Simulation summary

[r2SCAN meta-GGA] YNiAl2 in Cmcm, (100) surface, ending in YNiAl2 over YNiAl2: work function = 4.19 eV
[r2SCAN meta-GGA] scandium gallium nitride (ScGa₇N₈) in Cm, No. 8, (110) face, ScGa-terminated, with 2 N beneath and, on the other side, terminated by 2 Ga, with 2 N and 2 N beneath: mean surface energy = 2.55 J/m², mean tensile surface stress averaged over directions = 0.7 N/m
[r2SCAN+rVV10 with HSE06 band edges] strontium aluminum arsenide (Sr₃AlAs₃) in Cmce, No. 64, missing aluminum atom (remark: further charges may be stable): transition level above valence band (-2/-3) = 0.78 eV, transition level below conduction band (-2/-3) = 0.80 eV
[HSE06 hybrid DFT] CdZn₄Se₄S in Imm2, No. 44, indium atom occupying a cadmium lattice site (remark: further charges may be stable): transition level above valence band (+1/0) = 2.28 eV, transition level below conduction band (+1/0) = 0.02 eV
[r2SCAN+rVV10 with HSE06 band edges] Y₄GeTe₄ in C2/m, No. 12, germanium-on-tellurium antisite, Wyckoff position 4i (0.19, 0, 0.8), at the chemical potential limit that most favours the defect (remark: further charges may be stable): formation energy with Fermi level at valence band top (charge -1) = 1.91 eV, formation energy with Fermi level at valence band top (charge -2) = 2.20 eV
[r2SCAN+rVV10 with HSE06 band edges] As2SeS2 in P21/c, As vacancy, site 4e at 0.29 0.67 0.98: transition level above valence band (+1/-1) = 0.91 eV, transition level below conduction band (+1/-1) = 0.88 eV, transition level above valence band (-1/-3) = 1.53 eV, transition level below conduction band (-1/-3) = 0.27 eV
[r2SCAN meta-GGA] potassium mercury oxide (K₂HgO₂) in I4/mmm, No. 139, (001) face, K-terminated, with O beneath: surface energy = 0.28 J/m²
[r2SCAN with HSE06 band edges] Ba₂Ti₄O₉F₂ in C2/m, No. 12, fluorine-on-oxygen antisite, Wyckoff position 4i (0.12, 0, 0.35), at the chemical potential limit that most favours the defect (remark: further charges may be stable): formation energy with Fermi level in mid gap = -1.31 eV